Co (P6$_{3}$/mmc, no. 194), (0001) cleavage through a layer of substitutional Nb on Co sites, Nb coverage 4.78 atoms nm⁻² or 1 per 4 primitive 1×1 cells, no net cell charge, cleavage through a 1.98 Å interlayer gap
functional: RPBE on rescaled PBEsol geometries
remark: not checked against measurements
relaxed W$_{sep}$ (total for the two surfaces): 3.74 J m-2

Si (Fd$\bar{3}$m, no. 227), (211) cleavage, atoms of one plane partitioned between the two half-crystals
functional: r2SCAN+rVV10 on r2SCAN geometries
remark: not checked against measurements; may depend on the slab's thickness; the slab may have begun to change phase, so it may depend on the thickness
Griffith work of fracture after relaxation in a 1×1 in-plane cell (both fracture surfaces together): 3.60 J m-2

Cu (Fm-3m), cleavage through a sheet of Y on Cu sites in the (111) plane, 4.52 Y per nm² or 1 per 4 primitive cells of the plane, neutral cell, cut between atomic planes 2.06 Å apart
functional: r2SCAN+rVV10 on r2SCAN geometries
remark: not checked against measurements
relaxed W$_{sep}$ (total for the two surfaces): 2.07 J m-2